Simulation summary

Crystal  Space group  System  Method  Remark  Result
hydroxylated rutile SnO2(110), with 4.7 terminal OH and 4.7 bridging OH per nm²  -  surface Sn atom (bonded to 6 O; 2.0 Å below the surface's top heavy atom; one of 12 alike)  r2SCAN ΔSCF on r2SCAN+rVV10 geometries  its lab check passed, but had no case like this  Sn 3d5/2 binding energy shift relative to the substrate peak 0.09 eV; initial-state contribution to the substrate-referenced tin 3d5/2 binding-energy shift -0.11 eV; final-state contribution to the Sn 3d5/2 core-level shift relative to the substrate peak 0.20 eV
InGaZnO4 (amorphous)  -  O atom (bonded to 2 In, 1 Ga and 1 Zn; 3.54 Å from the defect) at an O vacancy (charge 0; the missing O was bonded to 2 In and 2 Ga; nearest metals In at 1.6 Å, Ga at 2.0 Å, Ga at 2.4 Å, In at 2.6 Å and Zn at 2.9 Å)  LAK on r2SCAN geometries  such values missed their lab check; a learned potential made the glass  ¹⁷O quadrupolar coupling constant C_Q -1.74 MHz
amorphous In-Ga-Zn-O (In:Ga:Zn = 1:3:6)  -  Zn atom (bonded to 4 O; to 5 O without the defect; 3.99 Å from the defect) at interstitial H (charge -1; as a hydroxyl; nearest metals Ga at 2.3 Å, Zn at 2.4 Å, Zn at 2.7 Å, Zn at 2.8 Å and In at 3.0 Å)  LAK on r2SCAN geometries  such values missed their lab check; a learned potential made the glass; metals trap two of the electrons, and in HSE06 such forms are almost never as stable as charge +1  zinc-67 quadrupolar coupling C_Q -18.3 MHz
4H-SiC  P6_3mc  Fe_Si, Wyckoff 2b site, 4-fold coordinated by C, mean neighbour distance 1.89 Å  DFT-r2SCAN  this charge state isn't settled  Bader charge on Fe for defect charge state q = +1 1.04 e; Bader charge on Fe for defect charge state q = 0 0.99 e
IrH(PF3)2 adsorbed on the Al/Ir-terminated IrAl(110) surface  -  -  r2SCAN+rVV10//rev-vdW-DF2  the same calculation in rev-vdW-DF2 missed its lab check  E_form using solid Ir and HF, PH3 and H2 gases as references -6.30 eV
gas-phase dissociative ionization e⁻ + tmeda → CH3NCH2CH2N(CH3)2 + CH3⁺ + 2 e⁻  -  parent molecule: tetramethylethylenediamine  B2GP-PLYP-D3(BJ)//ωB97X-D3(BJ)  this method's mean absolute error is over its lab check's limit  thermochemical threshold E_th(0 K) 12.95 eV
clean NiAl(110) slab  -  surface Ni atom (bonded to 6 Al and 4 Ni, and to Sn of the adsorbate; 0.2 Å below the adsorbate-free surface's top heavy atom) beside intact adsorbed SnCl4, surface coverage 1.08 nm⁻²  r2SCAN ΔSCF on r2SCAN+rVV10 geometries  its lab check passed, but had no case like this; partly dissociated, with a bond stretched by over 18%; at best metastable, as a reacted form is lower  Ni 2p3/2 BE (vs. E_F, one-point calibration to experiment) 853.05 eV; Ni 2p3/2 binding energy shift relative to the substrate peak 0.18 eV; initial-state contribution to the substrate-referenced nickel 2p3/2 binding-energy shift 0.12 eV; final-state contribution to the Ni 2p3/2 core-level shift relative to the substrate peak 0.06 eV
the gas-phase abstraction AlH(CH3)2 + Cl → AlH(CH2)(CH3) + HCl  -  -  transition-state theory with Eckart tunneling on ωB97M-V//ωB97X-D3(BJ)  in ωB97M-V at 300 °C it's limited by collisions, so only an upper bound; overstated, as the saddle lies below the reactants; the pair may be trapped as a complex  high-pressure-limit log₁₀(reaction efficiency per collision) at 100 °C 0.0; high-pressure-limit log₁₀(reaction efficiency per collision) at 200 °C 0.0; high-pressure-limit log₁₀(reaction efficiency per collision) at 300 °C -0.1; high-pressure-limit log₁₀(reaction efficiency per collision) at 400 °C -0.2
CH3C(CH)CHC(CH)CH3 + O → CH3C(C)CHC(CH)CH3 + OH reaction with all species adsorbed on Ru(10-15)  -  -  rev-vdW-DF2  this method missed its lab check  activation barrier with respect to the separately adsorbed reactants 1.01 eV
amorphous Al2O3 with 7.2 OH per nm²  -  reaction Mo(MeCp)(CO)2(NO) → Mo(MeCp)(CO)(NO)* + CO (Mo(MeCp)(CO)2(NO) = dicarbonyl(methylcyclopentadienyl)(nitrosyl)molybdenum) at a full inhibitor layer of bis(dimethylamino)dimethylsilane (bound by SiMe2(NMe2)2 + H* → SiC4H12N* + C2H7N; 1.8 per nm²), 1.11 nm² cell  optB88-vdW//r2SCAN+rVV10  not checked against measurements; one patch of a glass that a learned potential made; the slab has a lower form  reaction energy to the adsorbed products, relative to the separated reactants 0.56 eV; reaction energy including product desorption, relative to the separated reactants 0.79 eV
α-cristobalite SiO2(101) with a surface NH2 density of 4.9 nm⁻²  -  band of the C-H stretch of CH3 bonded to N (mixed with the antisymmetric C-H stretch of CH3 bonded to C; the higher in wavenumber of 2 such; 2 modes per cell) at the reacting site after the step N-H* + Hf(NEtMe)4 → N-Hf(NEtMe)3* + HNEtMe, computational cell 1.6 nm² in area  r2SCAN+rVV10  not checked against measurements; one of several forms of this termination; the product may have lower forms  IR intensity per cell with the field normal to the surface 5.2 km/mol
amorphous phase of HfO2  -  one N2 molecule, at the bottleneck in one periodic cell, closest contact 2.12 Å between N of the gas and O of the glass, opening centred 1.35 Å from the nearest atom of the undisturbed structure  PBE0-D3(BJ) on r2SCAN+rVV10 geometries  not checked against measurements; a learned potential made the glass; bonds of the glass change; for the intact gas, which may also react with the glass; the gas reacts beyond the saddle; a lower path may be missing  activation energy for permeation, from the gas phase to the top of the easiest path through the glass 6.43 eV; migration energy E_m (deepest site to the peak of the lowest-barrier path across the glass) 4.62 eV
cubic BN  F-43m  Fe_B, neutral charge state, spin magnetic moment 5 μ_B  DFT-HSE06  one k-point may split these falsely by several percent  Fe self-force constant along the softest principal axis 36.1 eV/Å²; intermediate principal on-site spring constant k_mid of iron 36.1 eV/Å²; on-site force constant of Fe along the stiffest direction 36.2 eV/Å²
isolated neutral Ru–La atom pair  -  lowest state found, impact parameter b = 0, vs. E_cm  scalar-relativistic ωB97M-V  not checked against measurements  distance of closest approach r_0 at E = 1 eV 1.685 Å; distance of closest approach r_0 at E = 3 eV 1.646 Å; distance of closest approach r_0 at E = 10 eV 1.548 Å; distance of closest approach r_0 at E = 30 eV 1.398 Å; distance of closest approach r_0 at E = 100 eV 1.183 Å; distance of closest approach r_0 at E = 300 eV 0.965 Å
beta-Ga2O3  -  H_i, charge +1, Cs symmetry, local vibrational mode: the 3rd highest of 3, a bend or wag of H across its bond to O  PBEsol at r2SCAN's lattice  -  harmonic vibrational frequency 1394 cm^-1
BaCu  P63/mmc  r2SCAN structure  PBEsol + Boltzmann transport with a constant mean free path  the same calculation in r2SCAN missed its lab check; without dispersion, so weakly bound layers or chains may lie too far apart  295 K Hall concentration (unsigned, from the mean Hall coefficient) 0.769 ×10²² cm⁻³; 295 K Hall mobility per nm of MFP 2.50 cm² V⁻¹ s⁻¹
Zr-substituted brookite TiO2 (4 Zr replacing Ti per 8 formula units)  -  disorder modeled by one quasirandom supercell at zero stress  DFT-PBEsol  the same calculation in r2SCAN+rVV10 missed its lab check; the brookite cell is partly reconstructed; these methods wrongly put other TiO2 phases below rutile; the brookite cell's phonons weren't tested  ΔE vs. rutile -79.5 meV per formula unit
dissociative electron attachment to gas-phase WOCl3 yielding WOCl2⁻ + Cl  -  -  CCSD(T)//ωB97X-D3(BJ)  not checked against measurements; some of this molecule's thresholds have a large triples correction  thermochemical threshold E_th(0 K) 1.67 eV
NH2- and NH-covered beta-phase Si3N4(0001) (6.0 and 6.0 per nm², respectively)  -  N atom (in C4H15HfN4; bonded to H, N and Hf; accepting an H bond from N) of the adsorbed product of the step N-Hf(NMe2)3* + N2H4 → N-Hf(NMe2)2(NHNH2)* + HNMe2 (earlier: Hf(NMe2)4 binds at N-H and loses NMe2 as HNMe2), surface coverage 0.67 nm⁻²  PBEsol ΔSCF on r2SCAN+rVV10 geometries  its lab check passed, but had no case like this; the product may have lower forms  N 1s core ionization energy (relative to the vacuum level of the surface with no adsorbate, calibrated using one experimental peak) 402.13 eV; N 1s binding energy shift relative to the substrate peak 1.58 eV
Si(111), with one H on each top Si atom  -  ordered monolayer of the alkene C8H8 (Si-H* + R-CH=CH2 → Si-CH2CH2R*, R = phenyl), 3.91 molecules per nm², 2 per cell  rev-vdW-DF2  not checked against measurements  per-molecule reaction energy ΔE_r (from the uncoated surface and gaseous reactant, ΔE_r < 0 favorable) -1.68 eV; monolayer formation energy per unit area from the uncoated surface and the gas (negative if favourable) -6.6 eV/nm²
gaseous Sn(OtBu)4  -  name: tetrakis(tert-butoxo)tin  ωB97M-V//ωB97X-D3(BJ)  -  O 2p character of the excess-electron orbital in the relaxed anion 34 %; Sn 5s character of the excess-electron orbital in the relaxed anion 30 %; Sn 5p character of the excess-electron orbital in the relaxed anion 22 %; C 2p character of the excess-electron orbital in the relaxed anion 6 %; RMS orbital radius of the additional electron in the relaxed negative ion 2.1 Å
RuAl  Pm-3m  interstitial P, under 1 bar each of PH3 and H2, if no compound forms  RPBE on rescaled r2SCAN geometries  not checked against measurements  log10 of the equilibrium concentration of dissolved P in atoms per host atom at 100 °C -36.8; log10 of the equilibrium concentration of dissolved P in atoms per host atom at 400 °C -20.2; log10 of the equilibrium concentration of dissolved P in atoms per host atom at 800 °C -12.4
Pca2_1 Hf0.5Zr0.5O2 (001) slab in vacuum (3 cation layers)  -  [001] polar axis, Hf and Zr on alternating atomic planes, coverage per 26 Å² of 1 OH⁻ (positive face) and 1 H⁺ (negative face)  HSE06 on r2SCAN+rVV10 geometries  not checked against measurements; sensitive to the arrangement of H; the k-mesh can miss a band edge  electron affinity χ of the positively poled surface, referenced to the bulk conduction band minimum 1.94 eV; bulk-based EA of the negatively polarized surface 2.24 eV
CH3C(C)(CH3)NH2(a) → CH3C(C)CH3(a) + NH2(a) on the molybdenum (110) surface  -  -  optB88-vdW//rev-vdW-DF2  not checked against measurements  reaction energy for separately adsorbed reactants and products -0.65 eV
gaseous MoS2⁻  -  quartet, anion of: molybdenum disulfide  ωB97X-D3(BJ)  -  Mo–S distance (center to ligand) 2.163 Å; S-Mo-S bond angle 138 °
2×1-reconstructed clean Si(001)  -  reaction PH3(g) → PH2* + H* (dissociative adsorption; PH2 goes to the Si atom and H to the Ga atom) at the two atoms of one dimer (bare Si and bare Ga), slab model with a 2.36 nm² lateral cell  transition-state theory on r2SCAN+rVV10  this method missed its lab check on barriers; the adsorbed state is at another site  log₁₀ of the first-order rate constant for reaction from the adsorbed state, in s⁻¹, at 400 °C 4.5; log₁₀ of the first-order rate constant for reaction from the adsorbed state, in s⁻¹, at 600 °C 6.4; log₁₀ of the first-order rate constant for reaction from the adsorbed state, in s⁻¹, at 800 °C 7.6; log₁₀ of the first-order rate constant for reaction from the adsorbed state, in s⁻¹, at 1000 °C 8.4
aqueous reaction with reactants CH3C(O)OOH and Ge(OH)3(SnH3) and products CH3COOH and Ge(OH)3(OSnH3)  -  1 M undissociated species in pure water, implicit solvent only  PBE0-D3(BJ)/SMD//B3LYP-D4  checked against only a few measurements  free energy of reaction ΔG_r (T = 25 °C) -338.8 kJ mol⁻¹
a Ga dangling bond (backed by three As) near the interface of Al2O3 on In0.5Ga0.5As(110)  -  0.8 Å into the In0.5Ga0.5As from interface 2, the lower (110) face of In0.5Ga0.5As against Al2O3  TASK  one site in one model; shallow levels aren't counted  equilibrium defect charge state across the full band gap of In0.5Ga0.5As 1 e
pristine Rh(111)  -  surface Rh atom (bonded to 9 Rh, and to Al of the adsorbate; level with the adsorbate-free surface's top heavy atom) beside intact adsorbed AlMe2Cl, surface coverage 1.01 nm⁻²  r2SCAN ΔSCF on r2SCAN+rVV10 geometries  its lab check passed, but had no case like this; partly dissociated, with a bond stretched by over 18%; at best metastable, as a reacted form is lower  Rh 3d5/2 BE (vs. E_F, one-point calibration to experiment) 306.83 eV; Rh 3d5/2 binding energy shift relative to the substrate peak -0.39 eV; initial-state contribution to the substrate-referenced rhodium 3d5/2 binding-energy shift -0.54 eV; final-state contribution to the Rh 3d5/2 core-level shift relative to the substrate peak 0.15 eV
H2O2-mediated oxidation of the SiGe model compound Si(GeH3)2(OH)–H at the Si–H bond in water  -  extra explicit H2O: 3, etchant: 1 mol/L, path: alternative to lowest found, mechanism: multistep oxidation  PBE0-D3(BJ)/SMD//B3LYP-D4  this method missed its lab check  overall free-energy barrier ΔG‡ (25 °C, largest climb from the reactants or any earlier minimum) 110.0 kJ mol⁻¹
gas-phase dissociative electron attachment e⁻ + Rh(allyl)(CO) → Rh(CO)⁻ + allyl  -  -  ωB97M-V//ωB97X-D3(BJ)  not checked against measurements  thermochemical threshold E_th(0 K) 1.86 eV
gas-phase dissociative ionization e⁻ + HfF4(py) → HfF3(py) + F⁺ + 2 e⁻  -  py: pyridine  B2GP-PLYP-D3(BJ)//ωB97X-D3(BJ)  not checked against measurements  thermochemical threshold E_th(0 K) 24.13 eV